Computed values

PBEsol predicts that SiC (silicon carbide) (P3m1, no. 156) has an energy per atom referenced to the P63mc structure of 1.01 meV atom⁻¹. r2SCAN+D3(BJ) gives 2H-tin disulfide an energy per atom referenced to the P63mc structure of -0.31 meV atom⁻¹. PET-OMat-S (machine-learned potential) gives zinc-blende ZnS (F-43m) an energy per atom referenced to the P63mc structure of -0.13 meV atom⁻¹.